PET-OMAD-S (machine-learned potential) predicts that Li2HfZn3 [P4/mmm] has a formation energy of -0.16 eV/atom. PBEsol predicts that Ti4Fe [I4/m] has a density of states within about 0.2 eV of the Fermi level of 1.298 states/eV per atom. TPSS gives Ba2Au [Cmce] (remark: doubtful: it includes the strain energy of another functional's geometry) a formation energy of -0.45 eV/atom. LDA gives SrCuGe [P63/mmc] (-0.8% (11-20) biaxial strain) a volume of 21.9 Å³/atom. PBEsol predicts that Ge4AsP3 [I4mm] (at 6 GPa) has a lowest optical phonon at the zone centre (negative if imaginary) of 71.90 cm⁻¹. PBEsol gives Sr4BiMoH4 [Cmmm] (remark: doubtful: two programs disagree under PBEsol) a largest spin moment on one atom of 4.085 μB. PET-OMat-S (machine-learned potential) predicts that Li2Ni3Si [R-3m] has an elastic constant C44 of 57.24 GPa, a Poisson's ratio (Hill average) of 0.277, a longitudinal speed of sound in a polycrystal of 6.261 km/s, a transverse speed of sound in a polycrystal of 3.476 km/s and an elastic Debye temperature of 498.6 K. PET-OMat-S (machine-learned potential) gives Cu2HfTe3 [P21/m] a formation energy of -0.42 eV/atom. optB88-vdW gives In2Ga2SbAs3 [C2] (remark: doubtful: it includes the strain energy of another functional's geometry) an energy of mixing from InGaAs2 and InGaSb2 in the I-42d structure of 12.85 meV/atom. HISS+SOC predicts that Rh2GaB2 [I4/mmm] has a volume of 10.8 Å³/atom. optB86b-vdW gives Y2NiPtC [P4/mmm] a formation energy of -0.73 eV/atom. r2SCAN gives Fr2CsK3I6 [C2/m] an electron effective mass of 0.34 m_e. HSE06 gives W3Ta [R-3m] a formation energy of -0.09 eV/atom. HSE06 gives BeZn2Ge3As6 [C2] a volume of 21.7 Å³/atom. PET-MAD-S 1.6 (machine-learned potential) predicts that GaAl3As3Sb [P3m1] has a volume of 24.5 Å³/atom. r2SCAN predicts that NbGa [Cmcm] (-0.5% (010) biaxial strain) has a mean Fermi velocity of 4.594 10⁵ m/s, an energy relative to the unstrained cell of 0.883 meV/atom and a mean in-plane stress, positive in tension of -1.696 GPa. PBEsol+DMFT predicts that titanium monofluoride [R-3m] (+2% (0001) biaxial strain) has a largest lasting moment of a d shell in the paramagnet of 0.078 μB, a largest instantaneous moment of a d shell of 1.553 μB and a mass enhancement of the quasiparticles of 1.257. PET-MAD-S 1.6 (machine-learned potential) predicts that ordered CdS0.25Se0.75 [R3m] has a mean lattice thermal conductivity at 300 K of 6.415 W/(m K), a lattice thermal conductivity across the c axis at 300 K of 6.743 W/(m K) and a mean lattice thermal conductivity at 300 K with a single isotope of each element of 6.562 W/(m K). LDA predicts that WC-type zirconium monosulfide has a lowest optical phonon at the zone centre (negative if imaginary) of 322.0 cm⁻¹. HSE06 gives Mg2Zn2Se3Te [C2] (in the Cd2Zn2Se3Te lattice) a calculated band gap of 2.56 eV. PET-MAD-S 1.6 (machine-learned potential) predicts that CaScZn4 [Pmmm] (-2% (001) biaxial strain) has a volume of 18.2 Å³/atom. HSE06 gives LaCuIn2Si [Imm2] a density of states within about 0.2 eV of the Fermi level of 0.392 states/eV per atom. SOGGA predicts that ZrTaGe2Si2 [C2/m] (remark: doubtful: it includes the strain energy of another functional's geometry) has a formation energy of -0.45 eV/atom. MACE-MPA-0 (machine-learned potential) gives LaPdAl [P-6m2] an elastic constant C44 of 30.93 GPa and a Poisson's ratio (Hill average) of 0.387. CHGNet 0.3.0 (machine-learned potential) predicts that CsKH2I4 [I422] (remark: without LO-TO splitting) has a highest zone-center phonon of 786 cm-1. r2SCAN0 predicts that SrMn2F6 [P-31m] has a calculated band gap of 5.81 eV. HSE06 predicts that CaIn2PbI6 [R3] has a shear modulus (Hill average) of 4.70 GPa, a Young's modulus (Hill average) of 12.77 GPa, an elastic constant C11 of 22.00 GPa, an elastic constant C12 of 14.20 GPa, an elastic constant C13 of 12.21 GPa and an elastic constant C33 of 17.52 GPa. r2SCAN+rVV10 predicts that SnPb3F4Br4 [Cm] (+1.6% axial strain in the [010] direction) (remark: doubtful: the cells may differ in a second way, such as a distortion that only some of them made, so their differences needn't come from the stated change) has an energy relative to the unstrained cell of 1.048 meV/atom and a uniaxial stress, positive in tension of 1.028 GPa. PBEsol predicts that Ba2IrO4 [I4/mmm] (-1.5% axial strain in the [110] direction) has a lowest optical phonon at the zone centre (negative if imaginary) of 91.88 cm⁻¹. r2SCAN predicts that LiCd2GaS4 [I-42m] (-1.5% (001) biaxial strain) has a volume of 22.5 Å³/atom. PBEsol gives PdGa2 [Fm-3m] a calculated band gap of 0.00 eV. HSE06 predicts that MgZn3Se4 [Pm] (on the lattice of MgZn3S4) has a calculated band gap of 3.25 eV.